DFT results

Compound	Case	Method	Remark	Lattice relaxation energy in charge state 0, starting from the relaxed structure of charge state -1 [eV]	HR factor, q = 0, starting at the q = -1 geometry
GaAs (gallium arsenide)	sodium-on-gallium substitution (Na_{Ga}), N↑ − N↓ equivalent to 0 μB at q = 0 and 1 μB at q = -1	DD-r2SCAN	the spin is unsure; may be a broken-symmetry spin state; from an extrapolated curve; such values missed their lab check	0.13	14